{"compound": "VRh2Ni", "space_group": "P4/mmm", "method": "SevenNet-l3i5 (machine-learned potential)", "elastic tensor component C44 [GPa]": 122.0, "Poisson's ratio ν_H in the Hill approximation": 0.318, "polycrystalline longitudinal sound velocity [km/s]": 5.909, "speed of sound (shear waves, polycrystal) [km/s]": 3.055, "elastic Debye temperature θ_D [K]": 431.9}
{"compound": "K3RbMgAs2", "space_group": "R3m", "method": "SevenNet-0 (machine-learned potential)", "elastic tensor component C44 [GPa]": 5.10, "Poisson's ratio ν_H in the Hill approximation": 0.316, "polycrystalline longitudinal sound velocity [km/s]": 2.987, "speed of sound (shear waves, polycrystal) [km/s]": 1.549, "elastic Debye temperature θ_D [K]": 149.9}
{"compound": "Mg4CdS5", "space_group": "I-4m2", "method": "PET-OMAD-S (machine-learned potential)", "elastic tensor component C44 [GPa]": 25.46, "Poisson's ratio ν_H in the Hill approximation": 0.362, "polycrystalline longitudinal sound velocity [km/s]": 5.456, "speed of sound (shear waves, polycrystal) [km/s]": 2.535, "elastic Debye temperature θ_D [K]": 299.0}
{"compound": "HgZnSe2", "space_group": "I-42d", "method": "Stillinger-Weber (force field)", "elastic tensor component C44 [GPa]": 28.79, "ω_max(Γ) of the simulation cell [1/cm]": 313.2, "Poisson's ratio ν_H in the Hill approximation": 0.329, "polycrystalline longitudinal sound velocity [km/s]": 3.571, "speed of sound (shear waves, polycrystal) [km/s]": 1.803, "elastic Debye temperature θ_D [K]": 205.0}
{"compound": "Be3Cd2Zn2Te7", "space_group": "R3m", "method": "PET-OMAD-S (machine-learned potential)", "elastic tensor component C44 [GPa]": 20.01, "Poisson's ratio ν_H in the Hill approximation": 0.299, "polycrystalline longitudinal sound velocity [km/s]": 3.779, "speed of sound (shear waves, polycrystal) [km/s]": 2.025, "elastic Debye temperature θ_D [K]": 224.2}
{"compound": "LaSn2Sb", "space_group": "P4/mmm", "method": "MACE-MPA-0 (machine-learned potential)", "elastic tensor component C44 [GPa]": 18.02, "Poisson's ratio ν_H in the Hill approximation": 0.350, "polycrystalline longitudinal sound velocity [km/s]": 3.297, "speed of sound (shear waves, polycrystal) [km/s]": 1.585, "elastic Debye temperature θ_D [K]": 174.7}
{"compound": "Y3Ru2In", "space_group": "P4/mmm", "method": "SevenNet-l3i5 (machine-learned potential)", "elastic tensor component C44 [GPa]": 15.17, "Poisson's ratio ν_H in the Hill approximation": 0.390, "polycrystalline longitudinal sound velocity [km/s]": 3.787, "speed of sound (shear waves, polycrystal) [km/s]": 1.607, "elastic Debye temperature θ_D [K]": 191.3}
{"compound": "MgScGa2", "space_group": "P4/mmm", "method": "MACE-MPA-0 (machine-learned potential)", "elastic tensor component C44 [GPa]": 55.24, "Poisson's ratio ν_H in the Hill approximation": 0.234, "polycrystalline longitudinal sound velocity [km/s]": 5.231, "speed of sound (shear waves, polycrystal) [km/s]": 3.083, "elastic Debye temperature θ_D [K]": 384.5}
{"compound": "TaW7", "space_group": "P4/mmm", "method": "PET-OMAD-S (machine-learned potential)", "elastic tensor component C44 [GPa]": 116.6, "Poisson's ratio ν_H in the Hill approximation": 0.324, "polycrystalline longitudinal sound velocity [km/s]": 4.726, "speed of sound (shear waves, polycrystal) [km/s]": 2.411, "elastic Debye temperature θ_D [K]": 319.8}
{"compound": "InSiO3", "space_group": "P-31m", "method": "MACE-MPA-0 (machine-learned potential)", "elastic tensor component C44 [GPa]": 44.15, "ω_max(Γ) of the simulation cell [1/cm]": 818.4, "Poisson's ratio ν_H in the Hill approximation": 0.277, "polycrystalline longitudinal sound velocity [km/s]": 6.198, "speed of sound (shear waves, polycrystal) [km/s]": 3.445, "elastic Debye temperature θ_D [K]": 472.4}
{"compound": "ZrIn2Si", "space_group": "I4/mmm", "method": "PET-OMat-S (machine-learned potential)", "elastic tensor component C44 [GPa]": 15.24, "Poisson's ratio ν_H in the Hill approximation": 0.391, "polycrystalline longitudinal sound velocity [km/s]": 3.793, "speed of sound (shear waves, polycrystal) [km/s]": 1.604, "elastic Debye temperature θ_D [K]": 196.5}
{"compound": "V2W", "space_group": "P-3m1", "method": "PET-MAD-S 1.6 (machine-learned potential)", "elastic tensor component C44 [GPa]": 70.12, "Poisson's ratio ν_H in the Hill approximation": 0.349, "polycrystalline longitudinal sound velocity [km/s]": 4.832, "speed of sound (shear waves, polycrystal) [km/s]": 2.328, "elastic Debye temperature θ_D [K]": 320.2}